DFT results

* Ni23Pt19 (Cmmm), (001) surface, slab: large: RPBE ΔE_ads(H₂O) at the RPBE level -0.06 eV
* Ir3O6(O2) (P21/c), (100) surface, slab: large: RPBE ΔE_ads(H₂O) at the RPBE level -0.09 eV
* rhombohedral LiZrTiTaC₂S₂(0001) surface (No. 160): RPBE ΔE_ads(H₂O) at the RPBE level -0.56 eV
* Li3Zr12O8N8 (P2/m), (001) surface, slab: large: RPBE ΔE_ads(H₂O) at the RPBE level -0.60 eV